bare InAs(110) surface, reaction Ga(CH3)3(g) → Ga(CH3)2* + CH3* (dissociative adsorption; Ga(CH3)2 goes to the As atom and CH3 to the In atom) at two bonded surface atoms (bare In and bare As), 1.57 nm² cell | r2SCAN+rVV10 | length of the new Ga-As bond in the product: 2.40 Å | length of the new C-In bond in the product: 2.17 Å